First-principles data

Crystal & Symmetry & Functional & Remark & Alloy formation enthalpy from the I$\bar{4}$ parent compounds MgAg$_2$GeO$_4$ and MgCu$_2$GeO$_4$ [meV/atom] \\
\hline
AgCuGeMgO$_4$ & No. 82 & DFT-LDA & doubtful: the cell and its end members may not have kept one structure & 7.796 \\